Calculated properties

gaseous InMe3(NHMe2), name: (dimethylamine)trimethylindium by ωB97M-V//ωB97X-D3(BJ) (remark: the ion is at best metastable) => In 5p AO contribution to the excess-electron MO (fragmented anion) 57 %, In 5s AO contribution to the excess-electron MO (fragmented anion) 18 %, C 2p AO contribution to the excess-electron MO (fragmented anion) 9 %, H 1s AO contribution to the excess-electron MO (fragmented anion) 7 %, fraction of the fragmented anion's excess-electron orbital lying outside the occupied free-atom shells 6 %, r_rms of the excess-electron orbital (fragmented anion) 2.3 Å
gaseous InH3(PMe3), name: trihydrido(trimethylphosphine)indium by ωB97M-V//ωB97X-D3(BJ) (remark: the ion is at best metastable) => In 5p AO contribution to the excess-electron MO (fragmented anion) 74 %, In 5s AO contribution to the excess-electron MO (fragmented anion) 13 %, H 1s AO contribution to the excess-electron MO (fragmented anion) 10 %, r_rms of the excess-electron orbital (fragmented anion) 2.2 Å